DFT results

InNi2Sn (P4/mmm)
functional: PBEsol
enthalpy of formation: -0.1 eV atom⁻¹

orthorhombic CuTa5 (Cmmm)
functional: HSE06
remark: without LO-TO splitting
highest phonon wavenumber at q = 0 (without LO–TO splitting): 189 cm⁻¹

In4PAsN2 (P-42m)
functional: HSE06
calculated energy band gap: 0.0 eV

monoclinic Al2Mo3Ti2Ta (C2)
functional: rVV10
remark: doubtful: it includes the strain energy of another functional's geometry
enthalpy of formation: -0.2 eV atom⁻¹